First-principles data

| Crystal | Symmetry | System | Theory | Remark | Result |
|---|---|---|---|---|---|
| amorphous In-Ga-O with In:Ga = 1:1 | - | In atom (bonded to 5 O; to 6 O without the defect; 2.25 Å from the defect) at an O vacancy (charge 0; the missing O was bonded to 2 In and 1 Ga; nearest metals Ga at 1.6 Å, In at 2.0 Å, In at 2.3 Å, In at 3.6 Å and In at 3.7 Å) | DFT (r2SCAN) | such values missed their lab check, which had only other elements; a learned potential made the glass | quadrupole coupling C_Q of ¹¹⁵In -322 MHz; field-gradient asymmetry η 0.69 |
| amorphous In-Ga-Zn-O (In:Ga:Zn = 1:4:1) | - | Ga atom (bonded to 5 O; 2.83 Å from the defect) at interstitial H (charge +1; as a hydroxyl; nearest metals Ga at 2.5 Å, Ga at 2.5 Å, Ga at 2.8 Å, Ga at 2.8 Å and In at 3.0 Å) | DFT (r2SCAN) | not checked against measurements; a learned potential made the glass; without the cell's charged background, about 0.2 eV higher per unit of positive charge; with the core hole its sign may differ | initial-state Ga 1s binding-energy shift (relative to its element's mean in the defect-free film) 0.03 eV; initial-state Ga 1s binding-energy shift (relative to the same atom without the defect) 0.06 eV |
| Si–N scission of a water-solvated silicon nitride cluster (Si(NHSiH3)3-NH2) by H3PO4 in combination with the H3O⁺ cation | - | associative mechanism, 3 additional explicit waters, preformed etchant complex at 1 mol/L | ωB97M-V/SMD//B3LYP-D4 | this method missed its lab check | electronic energy of the reactant complex relative to the separated reactants -91.2 kJ/mol; electronic energy of the first transition state relative to the separated reactants (Si-O forms) -93.8 kJ/mol; electronic energy of the first intermediate relative to the separated reactants (adduct) -104.9 kJ/mol; electronic energy of the second transition state relative to the separated reactants (H transfer) -99.6 kJ/mol; electronic energy of the second intermediate relative to the separated reactants (adduct) -142.6 kJ/mol; electronic energy of the third transition state relative to the separated reactants (Si-N breaks) -107.1 kJ/mol |
| substitutional Cl at the O site in low-density amorphous InGaZnO4 (ρ = 5.24 g/cm³) | - | - | DD-PBE0 | a learned potential made the glass; not checked against measurements | standard deviation over sites of the reaction energy of filling the O vacancy (from ½Cl2, charge +2 when empty and +1 when filled, Fermi level at the conduction band minimum) 0.42 eV |
| MoF5 adsorbed on Mo(110) precovered with 10.7 CO per nm² | - | 1.12 nm² cell | rev-vdW-DF2 | - | net Bader charge on the adsorbate -0.25 e; work function change on adsorption -0.06 eV; highest harmonic wavenumber of the adsorbate 691 cm-1 |
| B_1 on Ag(100) | - | - | r2SCAN+rVV10 | - | distance to the nearest Ag atom (at its lowest site) 2.16 Å; height above the clean surface's outermost atom (at its lowest site) 0.30 Å; Bader charge (at its lowest site) -0.02 e; magnitude of its Hirshfeld spin moment (at its lowest site) 0.00 μB |
| reaction Hf(N(CH3)2)(NH2)(Cp)* → Hf(N(CH3)2)(Cp)* + NH2* on Hf/N-terminated HfN(100) | - | - | RPBE//rev-vdW-DF2 | - | activation barrier from the adsorbed reactant 0.96 eV |
| In–P bond oxidation in In(OH)2(H2O)-PH2 (InP cluster model) by aqueous Br2 | - | 3 additional explicit water molecules, 1 M etchant, stepwise oxidation | ωB97M-V/C-PCM//B3LYP-D4 | this method missed its lab check; rough, as its top isn't a saddle; the metal has fewer neighbors than in many solids, so may react far more easily than its film; the metal may hold too few waters; ωB97M-V's barriers on metals are below measured ones | Gibbs energy barrier at 25 °C (largest rise from the reactants or any minimum reached first) 13.4 kJ/mol; log10 of the Eyring rate per bond in s⁻¹ (25 °C, 1 mol/L of etchant) 10.4 |
| NiAl | Pm-3m | (110)[001] shear at a constant hydrostatic pressure of 4 GPa, other stress components relaxed, stress and strain relative to the hydrostatic state | DFT (r2SCAN) | - | distance between the Ni-Al neighbours that the load stretches most (at 0% shear strain) 2.460 Å; distance between the Ni-Al neighbours that the load stretches most (at 1.4% shear strain) 2.476 Å; distance between the Ni-Al neighbours that the load stretches most (at 3.5% shear strain) 2.503 Å; distance between the Ni-Al neighbours that the load stretches most (at 7% shear strain) 2.552 Å; distance between the Ni-Al neighbours that the load stretches most (at 10.5% shear strain) 2.605 Å; distance between the Ni-Al neighbours that the load stretches most (at 14% shear strain) 2.662 Å |
| O absorbed interstitially just under the (10-11) surface of Ru | - | 1.5 × 10¹⁴ O atoms/cm², most stable position down to a depth of 2.15 Å | rev-vdW-DF2 | this method missed its lab check on pure metals | absorption energy (O taken from gaseous H2O minus H2, negative if exothermic) 2.45 eV; energy relative to O on the surface 3.13 eV |
| clean Ge(111)-(2×2) with adatoms | - | reaction H2S(g) → SH* + H* (dissociative adsorption; SH goes to the Ge adatom and H to the Ge rest atom) at an adatom and the nearest rest atom (bare Ge and bare Ge), 1.66 nm² supercell | r2SCAN+rVV10 | not checked against measurements | adsorption energy before reaction (negative if bound) -0.31 eV; reaction energy (from the separated reactants to the product) -1.17 eV |
| CuAu-type In0.5Ga0.5As | - | point defect As_Ga, overall spin moment 1 μB when the defect charge is +1, 0 μB when it is 0 | hybrid DFT (HSE06) | such values missed their lab check | emission width at 0 K (hole capture at charge 0) 0.11 eV |
| monoclinic ZrO2 | P21/c | N on O's site next to N on O's site, charge -1, spin 1/2, on the O site with 4 Zr at a mean 2.21 Å and the O site with 4 Zr at a mean 2.21 Å, about Ci symmetry, nucleus: Zr with 6 O at 2.05 to 2.30 Å and 1 N at 2.18 Å, 2.18 Å from the atom with the most spin, mean of 2 alike | DD-PBE0 on HSE06 geometries | this charge is never the stable one | quadrupole coupling eQVzz/h of ⁹¹Zr -22.2 MHz; net spin on the atom (in its Voronoi cell) 0.009 electrons |
| amorphous In-Ga-Zn-O (In:Ga:Zn = 2:3:1) | - | In atom (bonded to 5 O; 3.17 Å from the defect) at interstitial H (charge +1; as a hydroxyl; nearest metals Ga at 2.5 Å, In at 2.7 Å, In at 2.9 Å, Zn at 3.1 Å and Ga at 3.1 Å) | HSE06 on r2SCAN geometries | such values missed their lab check, which had only other elements; a learned potential made the glass | quadrupole coupling C_Q of ¹¹⁵In 195 MHz |
| the reaction 1/3 [CuI]3(g) + BH3(g) → Cu(s) + BH2I(g) + 1/2 H2(g) | - | - | ωB97M-V with measured sublimation enthalpies | this method missed its lab check | reaction enthalpy at 298 K -0.31 eV |
| amorphous In-Ga-O with In:Ga = 3:1 | - | O atom (bonded to 2 In and 1 Ga; 2.84 Å from the defect) at an O vacancy (charge 0; the missing O was bonded to 2 In and 2 Ga; nearest metals Ga at 1.7 Å, In at 2.3 Å, Ga at 2.4 Å, In at 2.5 Å and Ga at 3.5 Å) | DFT (r2SCAN) | not checked against measurements; a learned potential made the glass; the structure isn't a minimum in HSE06; it may ionize in a larger cell; with the core hole its sign may differ | initial-state O 1s binding-energy shift (relative to its element's mean in the defect-free film) -0.09 eV; initial-state O 1s binding-energy shift (relative to the same atom without the defect) 0.01 eV |
| wz-GaN:Mg,Si with 8.33% Mg and 8.33% Si as percentages of all cation sites | - | biaxially strained (-2%) (0001) film, single Ga40Mg4Si4N48 SQS, coherent polarization reversal through the layered hexagonal phase | r2SCAN+rVV10 | - | mean travel of the anions relative to the cations 1.336 Å; effective charge of an anion over its travel -2.92 e |
| wurtzite AlN | P63mc | Si on Al's site next to a vacancy of N, charge -3, spin 1/2, about Cs symmetry, nucleus: Al with 4 N at 1.83 to 2.03 Å, 2.77 Å from the atom with the most spin | PBEsol on HSE06 geometries | - | net spin on the atom (in its Voronoi cell) 0.001 electrons |
| gas-phase dissociative electron attachment e⁻ + MgCp(OtBu) → MgCp + OtBu⁻ | - | - | r2SCAN-D4//ωB97X-D3(BJ) | not checked against measurements | thermochemical threshold energy at 0 K 2.21 eV |
| gaseous CH2Br2 | - | name: dibromomethane | binary-encounter-Bethe (BEB) theory on Hartree-Fock orbitals with an ωB97M-V threshold | this method missed its lab check | peak total electron-impact ionization cross section 10.4 Å² |
| aqueous cleavage of the Si-O bond of Si(OH)3-OGe(OH)3 (a cluster model of SiGe's oxide) by HF2⁻ with NH4⁺ | - | associative mechanism, 3 additional explicit waters, preformed etchant complex at 1 mol/L | ωB97M-V/SMD//B3LYP-D4 | this method missed its lab check; in ωB97M-V/SMD it lies below a neighboring minimum, so is no barrier from that side | Gibbs energy of the second transition state relative to the separated reactants (H transfer, 25 °C) 25.8 kJ/mol; Gibbs energy of the third transition state relative to the separated reactants (Si-O breaks, 25 °C) 27.1 kJ/mol |
| Pca2₁ Hf0.5Zr0.5O2 with Sc on 12.5% and W on 6.25% of the cation sites | - | σ = 0, Hf13Zr13Sc4W2O64 SQS (one configuration), homogeneous P reversal through P4_2/nmc | r2SCAN+rVV10 | the tetragonal structure is distorted | mean travel of the anions relative to the cations 0.547 Å; effective charge of an anion over its travel -1.94 e |
| α-quartz SiO2(10-10) with 7.6 vicinal silanols per nm² | - | ordered monolayer of the aminosilane C12H29NSi (O-H* + R-SiMe2(NMe2) → O-SiMe2R* + HNMe2, R = octyl), 2-molecule cell, 2.55 molecules/nm² | rev-vdW-DF2 | this kind of calculation missed its lab check; such tilts were far too large | mean tilt of the tails from the surface normal 51 degrees |
| aqueous Al(OH)2(H2O)-AsH2 + H3PO4 reaction (Al–As cleavage, AlAs cluster model) | - | 3 additional explicit water molecules, 1 M etchant, pathway in which the metal first binds the incoming group | LC-ωPBE-D3(BJ)/SMD//B3LYP-D4 | this method missed its lab check; in ωB97M-V/SMD it lies below a neighboring minimum, so is no barrier from that side; includes the metal's uptake of water; the metal may hold too few waters | Gibbs energy of the fourth transition state relative to the separated reactants (Al-As breaks, 25 °C) -72.0 kJ/mol |